We ran DFT-r2SCAN on Rb2PbSeSO6 (R-3m, #166) (constrained to the Rb2CdSeSO6 lattice) (remark: doubtful) and found that its electron band mass is 4.85 m_e.
When La3YO6 (Cm, #8) is calculated with DFT-r2SCAN, the electron band mass is 1.25 m_e.
When HZO (HfZrO4) (Pmmn, #59) (biaxially strained by +1.5% in the (001) plane) is calculated with DFT-r2SCAN, the electron band mass is 0.95 m_e.
When a freestanding sheet of Mo2S3Se is calculated with DFT-PBE, the electron band mass is 0.50 m_e.
When zinc pyroarsenate (Zn2As2O7) (C2/m, #12) (uniaxial [010] strain of +1%) is calculated with DFT-r2SCAN, the electron band mass is 0.30 m_e.
We ran DFT-r2SCAN on Pb3Hg3Sb2WO14 (P321, #150) (remark: doubtful) and found that its electron band mass is 1.00 m_e.
When a freestanding sheet of BiSbSeTe2 (uniaxially strained by +3% along a shortest lattice vector) is calculated with DFT-PBEsol, the electron band mass is 0.09 m_e.
When rhombohedral Ba2BiTaO6 (uniaxial ε_[1-100] = +2%, ε_⊥ = 0) is calculated with DFT-PBE (remark: doubtful: the cells may differ in a second way, such as a distortion that only some of them made, so their differences needn't come from the stated change), the electron band mass is 0.49 m_e.
We ran mBJ on PbSrTi2O6 (P4/mmm) (remark: doubtful) and found that its electron band mass is 0.83 m_e.
When Tl2Ag2SnS4 (Ibam, #72) is calculated with DFT-PBE, the electron band mass is 0.40 m_e.
We ran DFT-PBE on SnSi4C5 (P3m1, #156) and found that its electron band mass is 0.36 m_e.
We ran DFT-r2SCAN on LaPbAlTiO6 (P42/mmc) (-3% biaxial strain in the (001) plane, other dimensions held) (remark: doubtful) and found that its electron band mass is 1.32 m_e.